| Formula | Space group | Method | Remark | Mixing energy relative to ZrN and ZrC in the Fm-3m structure [meV atom⁻¹] |
|---|---|---|---|---|
| C2NZr3 | Immm | rev-vdW-DF2 | doubtful: it includes the strain energy of another functional's geometry | -47.77 |